DFT results

## Si: silicon with 3 B added and 4 Si removed, in charge state −2, structure dbeac6
DFT-r2SCAN results
energy change from the start: -2.83 eV

## HfO2: monoclinic HfO2 with 1 F, 1 La and 1 O added, and 1 Hf removed, in charge state −2, structure dff08c
DFT-r2SCAN results
energy change from the start: -0.31 eV